{"compound": "PtSe2", "space_group": "Pnma", "method": "DFT-r2SCAN", "remark": "doubtful: it includes the strain energy of another functional's geometry", "energy of formation [eV/atom]": -0.34}
{"compound": "ZrTi₂N", "space_group": "Cmmm, no. 65", "system": "hafnium-for-titanium substitution (Hf(Ti)), 1 out of 18", "method": "DFT-r2SCAN", "lattice constant a [Å]": 4.673, "lattice constant b [Å]": 8.535, "lattice constant c [Å]": 3.066, "mean distance from the doped site to its 2 nearest neighbours [Å]": 2.150, "change in volume per atom [%]": 0.960}
{"compound": "SrBiO₂Br", "space_group": "P2₁/m, no. 11", "system": "(010) slab, 6.4 Å thick film", "method": "DFT-r2SCAN", "remark": "doubtful: the cell's symmetry or starting geometry may have kept it from a lower structure", "ionization energy [eV]": 5.38}
{"compound": "Ir₄Ni₅", "space_group": "I4/mmm, no. 139", "system": "(110) slab, 5.5 Å thick film", "method": "DFT-r2SCAN", "surface energy [J/m2]": 2.78}
{"compound": "Ta₃Mo₅", "space_group": "Im3̄m, no. 229", "system": "neutral interstitial hydrogen (Hᵢ), cell size N_atoms = 32", "method": "r2SCAN+D3(BJ)+SOC", "density of states within about 0.4 eV of the Fermi level [states/eV per atom]": 0.512}
{"compound": "SbTeBr", "space_group": "P3m1, no. 156", "system": "freestanding sheet, 1 layer thick", "method": "LAK", "hole mass (harmonic mean over directions) [m_e]": 0.751}
{"compound": "Pd₃In₂Sb", "system": "(110)-oriented film, film thickness ~12 Å, plane indexed on the ordered lattice", "method": "rVV10", "density of states within about 0.2 eV of the Fermi level [states/eV per atom]": 0.485}
{"compound": "Ti₂Pt₉Ge", "space_group": "P4/mmm, no. 123", "system": "neutral missing platinum atom (V(Pt)) (site 1 of 4), 24-atom cell, chemical potentials of the pure elements", "method": "DFT-PBEsol", "defect formation energy [eV]": 0.91}
{"compound": "Zr₃NbC₄", "space_group": "Cmmm, no. 65", "system": "hafnium-for-zirconium substitution (Hf(Zr)) (site 1 of 2), 1 out of 12", "method": "BEEF-vdW", "density of states within about 0.4 eV of the Fermi level [states/eV per atom]": 0.256}
{"compound": "Ti₄Ni₇Ge₆", "space_group": "Im3̄m, no. 229", "system": "zinc-for-nickel substitution (Zn(Ni)) (6-fold site), 1 out of 14", "method": "DFT-r2SCAN", "substitution energy [eV]": 1.71}
{"compound": "Sr₄Au₅Ge₃", "space_group": "Cm, no. 8", "method": "DFT (LDA)", "density of states within about 0.4 eV of the Fermi level [states/eV per atom]": 0.346}
{"compound": "Hf₄MoPd", "space_group": "P4/mmm, no. 123", "system": "(110) slab, 11.7 Å thick film", "method": "DFT-r2SCAN", "work function [eV]": 4.21}
{"compound": "LaCu2InO4", "space_group": "P-3m1", "system": "(11-20) surface, 7.2 Å film", "method": "HSE12s+SOC", "calculated smallest direct gap [eV]": 2.078}
{"compound": "Ge₅Si", "space_group": "P31m, no. 157", "system": "indium-for-silicon substitution (In(Si)), 1 out of 6", "method": "r2SCAN+D3(BJ)-ATM", "remark": "doubtful", "substitution energy [eV]": 0.55}
{"compound": "rhombohedral BaTiO3", "space_group": "R3m", "system": "Rb substituting for Ba, 1 in 9", "method": "DFT (LDA)", "remark": "doubtful: the moment doesn't fit the electron count, so bands are partly filled on this k-mesh", "net spin moment of the cell [μB]": 0.860, "largest spin moment on one atom [μB]": 0.035}
{"compound": "Co₁₇Sb", "space_group": "P6̄m2, no. 187", "system": "dopants on mutually distant sites", "method": "DFT-r2SCAN", "remark": "doubtful", "net spin moment of the cell [μB]": 59.35}